Computed values

Crystal, Space group, Case, lab value, Theory, Remark, Result
CrV, "Pm-3m, #221", "(211) face, without spin polarization", -, PBEsol, -, work function 4.12 eV
spinel MoNa2O4, -, -, -, HSE06, -, energy of the cheapest swap of two unlike atoms 10.94 eV
Mg3Cd8Zn4SnTe16, I-4, -, -, HSEsol, -, volume 32.8 Å³ per atom
rock-salt CaO, Fm-3m, (210) surface, -, the study of adsorption in HSE06 (starting from r2SCAN's structures), -, adsorption energy of F by HSE06 0.242 eV
Ba5Ga4Se10, "Cmme, #67", -, -, HSE06, -, calculated band gap 1.54 eV
Gd3ScO6, Ia-3, (111) surface, -, r2SCAN, -, ionization potential 5.47 eV
AsMgNa, "P4/nmm, #129", -, -, HSE06, -, calculated band gap 1.86 eV
Th3Cu4P4O2, I4/mmm, (105) surface, -, r2SCAN, -, surface energy 1.06 J/m²
Cs2O8P2Zr, "Pnma, #62", -, -, HSE06, -, calculated least direct gap 6.62 eV
Pd2Se3, Pmmn, -, -, r2SCAN+rVV10, -, volume 23.7 Å³ per atom
Ag5Ca12In, "Immm, #71", -, -, r2SCAN, -, formation energy -0.26 eV per atom
normal spinel Mg2SnO4, Fd-3m, -, -, HSE06, -, calculated least direct gap 3.77 eV; calculated band gap with spin-orbit coupling 3.76 eV
antimonselite (Sb2Se3), -, neutral Se vacancy, -, r2SCAN+rVV10, -, change of the net moment by a vacancy 0.00 μB
CaF4Pd, "I4/mcm, #140", (100) face, -, band alignment in G0W0 (on r2SCAN's bands), -, ionisation energy by G0W0 at the most stable face 8.78 eV; electron affinity by G0W0 at the most stable face 3.87 eV
In5P3Te3, "Cm, #8", -, -, HSE06, -, net magnetic moment 0.00 μB per atom
LiPd7, "Fm-3m, #225", (111) face, -, RPBE, -, adsorption energy of H by RPBE -0.55 eV
As2CaZn2, "P-3m1, #164", -, -, HSE06, -, net magnetic moment 0.00 μB per atom
Al20MoO48Y11, "F222, #22", -, -, r2SCAN, -, formation energy -3.48 eV per atom
Sr2ScGaO5, Ima2, (011) surface, -, r2SCAN, may be polar, surface energy 1.34 J/m²
raspite (O4PbW), "P21/c, #14", -, "density = 8.46 g/cm³ (raspite, monoclinic, 298 K)", r2SCAN, -, density 8.31 g/cm³; energy above competing phases -62 meV/atom; cohesive energy 5.77 eV/atom
AlSc3Si2, "Cmcm, #63", (113) face, -, r2SCAN+rVV10, -, surface energy 1.50 J/m²
As7Ge4InRb2, "Amm2, #38", -, -, HSE06, -, calculated band gap 0.00 eV
barium tetragermanate-type BaO9Si4, "P321, #150", Fe interstitial defect, -, "the study of a defect (r2SCAN, against HSE06's band edges)", -, "defect's formation energy in mid-gap, under the growth that favours it 3.05 eV; interstitial's formation energy in mid-gap, from its element 3.05 eV"
HgMg2S3, "Cmc21, #36", -, -, r2SCAN+rVV10, -, volume 23.5 Å³ per atom
C2GdNi, "Amm2, #38", (100) face, -, "the study of a molecule's splitting in DFT (r2SCAN, on a path from the gas that only a learned potential relaxed)", on (100), barrier to splitting gaseous H2 in r2SCAN 0 eV
ThMg16Al12, I-43m, (411) surface, -, r2SCAN, -, surface energy 0.83 J/m²
CaPt, "Cmcm, #63", -, -, r2SCAN, -, density 8.56 g/cm³; energy above competing phases 33 meV/atom; cohesive energy 4.82 eV/atom; states at Fermi level 0.13 per eV per atom
OTeZr, "P4/nmm, #129", (001) face, -, r2SCAN, -, ionization potential 5.47 eV
Hf15O32V, "P1, #1", -, -, r2SCAN, -, calculated band gap 1.15 eV
NiSi2Ti2, "C2/m, #12", -, -, r2SCAN, -, shear modulus 80 GPa; Young's modulus 207 GPa
SiTi, "Fm-3m, #225", -, "SiTi (yeite, FeB type, Pnma): density = 4.24 g/cm³ (single crystal, calculated from EBSD cell and empirical formula)", r2SCAN, -, density 3.83 g/cm³; cohesive energy 5.13 eV/atom; states at Fermi level 0.212 per eV per atom
Mn7ZnN2, P4/mmm, (001) surface, -, r2SCAN, "on the MnZn side of (001), next to Mn", barrier to splitting gaseous H2 in r2SCAN 0.199 eV; transition-state energy for splitting H2 in r2SCAN 0.20 eV